When Ca2VO3 (space group Immm) is calculated with HSE06, the calculated widest gap in the density of states around EF is 3.577 eV, the calculated ε(lowest unoccupied) − ε(highest occupied) is 3.577 eV and the largest on-site spin moment is 2.409 μB. When Cr2TiO4 (space group C2/c) is calculated with TASK, the calculated widest gap in the density of states around EF is 1.385 eV and the calculated ε(lowest unoccupied) − ε(highest occupied) is 1.385 eV.